Simulation summary

| Formula | Case | Theory | Remark | Mean ICOHP of the intact back bonds to C before the modification (surface Si bonded to 1 O of the added atoms) [eV] | Mean ICOHP of the intact back bonds to C after the modification (surface Si bonded to 1 O of the added atoms) [eV] |
|---|---|---|---|---|---|
| 29.8 O/nm² adsorbed on the initially bare 4H-SiC (11-20) surface | 1.07 nm² surface cell | r²SCAN+rVV10 | a rebuilt layer, which a real surface needn't reach; from a provisional projection | -7.08 | -6.79 |